Computed values

| Compound | Space group | System | Method | Result |
|---|---|---|---|---|
| ScAlGa | I4/mmm | - | r2SCAN | N(E) within ~0.2 eV of E$_F$ 0.480 states/eV per atom; direction-averaged Drude plasma frequency 4.369 eV; basal-plane Drude plasma energy ħω_p 4.479 eV; bare c-axis plasma frequency ω$_p$,c 4.142 eV; directionally averaged resistivity–mean free path product 14.08 10⁻¹⁶ Ω m²; in-plane ρλ product 13.59 10⁻¹⁶ Ω m² |
| ScZn$_2$GaAl | Imm2 | in the LaZn$_2$GaAl lattice | r2SCAN | N(E) within ~0.2 eV of E$_F$ 0.299 states/eV per atom |
| Sc$_2$TiAl | Fm$\bar{3}$m | - | HSE06 | N(E) within ~0.2 eV of E$_F$ 0.493 states/eV per atom; spin polarisation of the electronic states near the Fermi level -14.76 %; maximum local spin moment 2.180 μB |
| SrTiSb | I4/mmm | biaxial ε$_∥$ = -0.5%, (110) plane | LDA | N(E) within ~0.2 eV of E$_F$ 1.205 states/eV per atom |